DFT results

compound; symmetry; system; functional; remark; result
the gas-phase dissociative electron attachment e⁻ + TiHCl3 → TiHCl2 + Cl⁻; -; -; B2GP-PLYP-D3(BJ)//ωB97X-D3(BJ); not checked against measurements; thermochemical threshold at 0 K 0.77 eV
a-InGaZnO₄ obtained at a quenching rate of 3 K ps⁻¹; -; In atom (bonded to 6 O at 2.10 to 2.24 Å), defect-free, quenched sample 4; HSE06 on r²SCAN geometries; "such values missed their lab check, which had only other elements; a learned potential made the glass; the sign means little, as η is near 1"; indium-115 quadrupolar coupling C_Q -140 MHz
amorphous SiO₂ with 4.1×10¹⁴ OH/cm²; -; "reaction O-H* + HfCl4 → O-HfCl3* + HCl at a full inhibitor layer of pivalic acid (bound by tBuCOOH + OH* → C5H9O2* + H2O; 2.8 per nm²), less one molecule per cell,, 1.45 nm² cell"; ωB97M-V//r²SCAN+rVV10; "not checked against measurements; one patch of a glass that a learned potential made; the slab has a lower form"; "ETS relative to the separated reactants -0.69 eV; barrier height measured from the adsorbed state 0.59 eV; transition-state energy difference between the inhibited and uninhibited surfaces (inhibited − uninhibited, each at its best site) 0.03 eV; adsorbed-product state energy with respect to the isolated reactants -1.15 eV; reaction energy from the separated reactants to the separated products -0.71 eV"
fluorinated wurtzite ZnO(10-10), with 11.9 F per nm²; -; "band of the antisymmetric Zn-F stretch of F bonded to three Zn (mixed with the skeletal bend at Zn bonded to four F and O; skeletal bend at Zn bonded to two F and two O; 12 modes per cell), 1.3 nm² cell"; DFT (PBEsol); "such values missed their lab check in r2SCAN+rVV10; less sure, as it couples to atoms that were held"; intensity-weighted band center in the harmonic approximation 363 1/cm
pristine RuAl (110) facet; -; "N atom (bonded to 2 C and Si, and to Ru of the surface; one of 2 alike) of intact adsorbed SiH2(NMe2)2, coverage 1.00 per nm²"; r²SCAN ΔSCF on r²SCAN+rVV10 geometries; "not checked against measurements; at best metastable, as a reacted form is lower"; "core-level N 1s binding-energy shift (relative to N bonded to 2 C and Si in gaseous SiH2(NMe2)2, after adding the adsorbate-free surface's work function) -1.01 eV; initial-state part of the N 1s shift (relative to N bonded to 2 C and Si in gaseous SiH2(NMe2)2, after adding the adsorbate-free surface's work function) 1.78 eV; final-state (screening) part of the N 1s shift (relative to N bonded to 2 C and Si in gaseous SiH2(NMe2)2, after adding the adsorbate-free surface's work function) -2.79 eV"
Cl substituting for Si at the (011) twin boundary in C54 TiSi2; -; 0.88 solute atoms per nm², with a the shortest axis and c the longest; DFT (PBEsol); not checked against measurements; minimum E_seg with respect to an equivalent bulk TiSi₂ site (negative if bound) -0.04 eV
SiC; P63mc; recoiling Si atom, 4H polytype, on one of the polytype's inequivalent sites, bonded to 4 C, 192-atom cell at 0 K, kicked along [0.71 0.07 -0.78 1], 22° from pointing at a bonded neighbour, on a line that passes 0.7 Å from the C atom 1.8 Å ahead; r²SCAN molecular dynamics; -; "largest single-atom E_kin excluding the struck atom, following a recoil of 42.8 eV 15.9 eV; largest single-atom E_kin excluding the struck atom, following a recoil of 51.4 eV 18.9 eV; largest single-atom E_kin excluding the struck atom, following a recoil of 61.6 eV 22.2 eV; largest single-atom E_kin excluding the struck atom, following a recoil of 67.5 eV 24.0 eV; largest single-atom E_kin excluding the struck atom, following a recoil of 74 eV 26.0 eV"
the aqueous equilibrium [Cu(HSO4)(H2O)3] ⇌ [Cu(SO4)(H2O)3]⁻ + H⁺; -; ligand, in any protonation state: sulfate; ωB97M-V/SMD//B3LYP-D4 with no outer waters and a literature proton hydration energy; "this method missed its lab check; the method's mean absolute error on like measurements is 4.1 log units"; "−log₁₀ Ka (T = 25 °C) -0.4; standard reaction free energy ΔG° at 25 °C -2.2 kJ/mol"